First-principles data

| crystal | space group | theory | result |
|---|---|---|---|
| Au1 Te2 Y1 | P-42$_{1}$m | r2SCAN+rVV10 | splitting of the top two valence bands 0.00 eV |
| Pd1 Si3 Y2 | Imm2 | r2SCAN | Pd-site V$_{zz}$ 10.8 ×10²¹ V/m²; EFG asymmetry (Pd) 0.18; absolute value of the nuclear quadrupole coupling constant of palladium 173 MHz; highest NQR transition frequency for Pd 51.5 MHz |
| C1 Co2 La2 Sn2 | C2/m | r2SCAN | number of 5d electrons per lanthanum atom in filled states 2.1; mean energy of the filled lanthanum 5d states measured from the Fermi level -2.45 eV; number of 4f electrons per lanthanum atom in filled states 0.2; mean energy of the filled lanthanum 4f states measured from the Fermi level -1.78 eV; number of 3d electrons per cobalt atom in filled states 7.9; mean energy of the filled cobalt 3d states measured from the Fermi level -1.82 eV |
| Sc2 Y1 Zr1 | Amm2 | r2SCAN | ω$_{p}$ 2.97 eV; rms band velocity at the Fermi level 2.55 ×10⁵ m/s; product of resistivity and mean free path 14.7 ×10⁻¹⁶ Ω m²; minimum plasma energy ħω_p 1.90 eV; maximum plasma frequency 3.44 eV; resistivity × MFP along the best axis 10.7 ×10⁻¹⁶ Ω m² |
| Ir1 Rh1 V2 | Cmmm | r2SCAN | elastic stiffness constant C$_{11}$ 412 GPa; elastic stiffness constant C$_{12}$ 199 GPa; elastic stiffness constant C$_{13}$ 201 GPa; elastic stiffness constant C$_{22}$ 352 GPa; elastic stiffness constant C$_{23}$ 188 GPa; elastic stiffness constant C$_{33}$ 339 GPa |
| Mn2Sb3O5I3 | P-1 | r2SCAN+U+rVV10 | volume per atom 23.0 Å3/atom |
| Cu5 In7 La1 | Imm2 | r2SCAN | interband imaginary permittivity ε″ at 3 eV 15; interband imaginary permittivity ε″ at 5 eV 5.5 |
| O8 Se2 Sr1 Zn1 | R-3 | r2SCAN shifted to the HSE06 gap | direct absorption onset at α = 1 μm⁻¹ 5.85 eV; theoretical optical absorption onset relative to E$_{g}$ 0.54 eV; direct absorption onset at α = 10 μm⁻¹ 6.33 eV; absorption coefficient at 589 nm from direct transitions 0.00 per μm; theoretical maximum power conversion efficiency of a 0.5 μm thick solar cell from direct absorption 0.0 % |
| Ca2 In2 N1 Sr2 | I4$_{1}$/amd | r2SCAN | Sr-site V$_{zz}$ -17.5 ×10²¹ V/m²; EFG asymmetry (Sr) 0.05; absolute value of the nuclear quadrupole coupling constant of strontium 129 MHz; highest NQR transition frequency for Sr 21.5 MHz; Ca-site V$_{zz}$ -5.15 ×10²¹ V/m²; EFG asymmetry (Ca) 0.22 |
| Li4 Pu3 S8 Zr1 | R-3m | r2SCAN | volume per atom 20.6 Å3/atom |
| Ca1 Ge2 Rh4 | P4$_{2}$/mnm | r2SCAN | ω$_{p}$ 3.38 eV; rms band velocity at the Fermi level 3.47 ×10⁵ m/s; product of resistivity and mean free path 16.6 ×10⁻¹⁶ Ω m²; minimum plasma energy ħω_p 2.77 eV; maximum plasma frequency 4.36 eV; resistivity × MFP along the best axis 10.3 ×10⁻¹⁶ Ω m² |
| Ag1 Br6 U1 | P-31m | r2SCAN+rVV10 | E$_{hull}$ 5 meV per atom; cohesive energy 3.44 eV atom⁻¹; D$_{calc}$ 5.23 g/cm^3; heat of formation with spin-orbit effects included -1.195 eV atom⁻¹ |